DFT results

| Compound | Space group | Case | Method | Remark | Result |
|---|---|---|---|---|---|
| gaseous MoO2MeCl⁻ | - | doublet, anion of: chloro(methyl)dioxomolybdenum | ωB97X-D3(BJ) | - | Mo Hirshfeld charge 0.64 e; Hirshfeld atomic charge of each O -0.49 e; net Hirshfeld charge on the Me ligand -0.28 e; Cl Hirshfeld charge -0.38 e; Hirshfeld spin density on Mo 0.81; unpaired spin population on each oxygen from Hirshfeld analysis 0.03 |
| Ti2Sn3 | No. 64 | cell edges ordered a < c < b | r2SCAN meta-GGA | - | cell parameter a 5.966 Å; b-axis length 19.994 Å; lattice constant c 7.024 Å |
| amorphous Al2O3 with 7.2 OH per nm² | - | N atom (bonded to H and 2 C) of intact adsorbed imidazole, coverage 0.90 per nm² | r2SCAN on r2SCAN+rVV10 geometries | one small patch, and a learned potential made the glass; the surface is metastable, as it has a lower form | ground-state q_Bader(N) -1.33 e; Bader charge of N with the core hole (hole charge included) -1.24 e; screening electrons gained by the adsorbate with the core hole (Bader count, which overstates charge transfer) 0.10 |
| NiSi | No. 62 | B interstitial | PBEsol + defect scattering theory | not checked against measurements | isotropic average of the dilute-limit defect resistivity per at.% 11.2 μΩ cm per at.% |